DFT results

Within r2SCAN, TiCu intermetallic (Pmma, #51) is found to have a lowest zone-center optical phonon frequency (negative if imaginary) of 108.7 cm⁻¹.

Within PBEsol, HfPt intermetallic (P4/nmm, #129) is found to have a lowest zone-center optical phonon frequency (negative if imaginary) of 68.99 cm⁻¹.

LiAlS2 (I-42d) was studied in PBEsol, where its lowest zone-center optical phonon frequency (negative if imaginary) equals 126.2 cm⁻¹, its mean clamped-ion dielectric constant equals 4.400, its static refractive index n(0) averaged over directions equals 2.098 and its birefringence (ne − no) equals 0.039.

AsSSn2 (R-3m, #166) (-2.4% uniaxial strain along [11-20]) was studied in PBEsol, where its lowest zone-center optical phonon frequency (negative if imaginary) equals 52.74 cm⁻¹.

SrCaBi2O6 (R3) (-2.25% biaxial strain in the (10-10) plane) was studied in PBEsol, where its lowest zone-center optical phonon frequency (negative if imaginary) equals 91.18 cm⁻¹, its mean clamped-ion dielectric constant equals 5.141 and its static refractive index n(0) averaged over directions equals 2.267.

WMoSn (I4/mmm) (at 4.5 GPa) was studied in r2SCAN, where its lowest zone-center optical phonon frequency (negative if imaginary) equals 66.88 cm⁻¹.

Within r2SCAN, Rh2NiAl intermetallic (P4/mmm, #123) is found to have a lowest zone-center optical phonon frequency (negative if imaginary) of 117.5 cm⁻¹.

Within PBEsol, the barium lanthanum niobium oxide Ba2LaNbO6 (R-3, #148) (+0.8% biaxial strain in the (0001) plane) is found to have a lowest zone-center optical phonon frequency (negative if imaginary) of 52.33 cm⁻¹, a mean clamped-ion dielectric constant of 4.939, a static refractive index n(0) averaged over directions of 2.222 and a birefringence (ne − no) of -0.029.

CdHgS2 (P-4m2) was studied in HSE06, where its lowest zone-center optical phonon frequency (negative if imaginary) equals 27.80 cm⁻¹.

H4La2S2Sr (I4/mmm, #139) was studied in PBEsol+D3(BJ)+SOC, where its lowest zone-center optical phonon frequency (negative if imaginary) equals 76.02 cm⁻¹.

Within r2SCAN, BaPdCdGa intermetallic (R3m, #160) (+2% uniaxial strain along [0001]) is found to have a lowest zone-center optical phonon frequency (negative if imaginary) of 60.40 cm⁻¹.

Within PET-OMAD-S (machine-learned potential), PSc4Se3 (Pm-3m, #221) (+2% biaxial strain in the (111) plane, other dimensions held) is found to have a lowest zone-center optical phonon frequency (negative if imaginary) of 85.57 cm⁻¹.

Within HISS, Ca2InO3F (P4/nmm) is found to have a lowest zone-center optical phonon frequency (negative if imaginary) of -156.1 cm⁻¹.

CaRu2Al3 intermetallic (P4/mmm, #123) was studied in SevenNet-0 (machine-learned potential), where its lowest zone-center optical phonon frequency (negative if imaginary) equals 82.98 cm⁻¹.

the cesium lanthanum thallium iodide CsLaTl2I6 (R3, #146) was studied in WC, where its lowest zone-center optical phonon frequency (negative if imaginary) equals 24.88 cm⁻¹.

Measurements on Cu3SbTe4 (phase not stated) find a thermal conductivity of 5 W/(m K) (300 K). Within PBEsol, Cu3SbTe4 (I-42m, #121) (remark: metallic, and in good metals electrons carry most of the heat; the lattice part leaves out scattering by electrons, so may be too high) is found to have a lowest zone-center optical phonon frequency (negative if imaginary) of 49.23 cm⁻¹, an average κL at 300 K of 5.011 W/m-K, a phonon thermal conductivity perpendicular to the c-axis at 300 K of 5.174 W/m-K, a κph ∥ c at 300 K of 4.684 W/m-K and a lattice thermal conductivity (κxx + κyy + κzz)/3 at 300 K with one isotope per element of 5.073 W/m-K.

Within LDA, the sodium gallium arsenide NaGaAs (C2/m, #12) (-3% biaxial strain in the (001) plane) is found to have a lowest zone-center optical phonon frequency (negative if imaginary) of 73.32 cm⁻¹.

Within HSE06, Pd2Cd3 intermetallic (P-3m1, #164) is found to have a lowest zone-center optical phonon frequency (negative if imaginary) of 80.89 cm⁻¹.

Within r2SCAN, tetragonal SrHfO3 (I4/mcm) (+3% biaxial strain in the (001) plane, other dimensions held) is found to have a lowest zone-center optical phonon frequency (negative if imaginary) of -93.77 cm⁻¹, a mean clamped-ion dielectric constant of 4.062, a static refractive index n(0) averaged over directions of 2.015 and a birefringence (ne − no) of 0.024.

In3GaS6 (R3) was studied in r2SCAN, where its lowest zone-center optical phonon frequency (negative if imaginary) equals 65.92 cm⁻¹.

Within PET-OMat-S (machine-learned potential), the strontium lanthanum oxide SrLaO4 (Cm, #8) (+2.25% biaxial strain in the (100) plane) is found to have a lowest zone-center optical phonon frequency (negative if imaginary) of 96.71 cm⁻¹.

Within r2SCAN, BaNi2Cd intermetallic (R-3m, #166) (on the lattice of BaRh2Cd) is found to have a lowest zone-center optical phonon frequency (negative if imaginary) of 42.37 cm⁻¹.

Within PBEsol, W2IrPt intermetallic (Pmmm, #47) is found to have a lowest zone-center optical phonon frequency (negative if imaginary) of 110.3 cm⁻¹, an e-ph coupling constant of 0.558 and a 300 K electron mean free path of 7.338 nm.

Within r2SCAN, the strontium calcium tungsten oxide SrCaW2O8 (I-4, #82) is found to have a lowest zone-center optical phonon frequency (negative if imaginary) of 78.46 cm⁻¹, a mean clamped-ion dielectric constant of 3.466, a static refractive index n(0) averaged over directions of 1.862 and a birefringence (ne − no) of 0.010.

Na2CdI4 (Cmmm) was studied in PBEsol, where its lowest zone-center optical phonon frequency (negative if imaginary) equals 35.51 cm⁻¹, its mean clamped-ion dielectric constant equals 3.918 and its static refractive index n(0) averaged over directions equals 1.979.

B3Al2P4As (R3m) was studied in PET-MAD-S 1.6 (machine-learned potential), where its lowest zone-center optical phonon frequency (negative if imaginary) equals 65.99 cm⁻¹, its average κL at 300 K equals 35.86 W/m-K, its phonon thermal conductivity perpendicular to the c-axis at 300 K equals 47.31 W/m-K, its κph ∥ c at 300 K equals 12.96 W/m-K and its lattice thermal conductivity (κxx + κyy + κzz)/3 at 300 K with one isotope per element equals 36.97 W/m-K.

Within HSE03, MnP-type nickel monosilicide is found to have a lowest zone-center optical phonon frequency (negative if imaginary) of 158.0 cm⁻¹.

Within r2SCAN, AgSSeY (P3m1, #156) (+0.5% biaxial strain in the (0001) plane) is found to have a lowest zone-center optical phonon frequency (negative if imaginary) of 12.13 cm⁻¹, a mean clamped-ion dielectric constant of 6.609, a static refractive index n(0) averaged over directions of 2.571 and a birefringence (ne − no) of -0.025.

Within MACE-MPA-0 (machine-learned potential), the hafnium indium nitride Hf2InN (R-3m, #166) is found to have a lowest zone-center optical phonon frequency (negative if imaginary) of 78.27 cm⁻¹.

Within HSE06, the strontium ruthenium silver nitride Sr2RuAgN (P4/mmm, #123) is found to have a lowest zone-center optical phonon frequency (negative if imaginary) of 32.73 cm⁻¹.

Within EAM (force field), Au3Cu5 intermetallic (Cmmm, #65) (at 6 GPa) is found to have a lowest zone-center optical phonon frequency (negative if imaginary) of 55.84 cm⁻¹.

Within r²SCAN+D3(BJ), BrHILa (P6_3mc, #186) is found to have a lowest zone-center optical phonon frequency (negative if imaginary) of 16.52 cm⁻¹.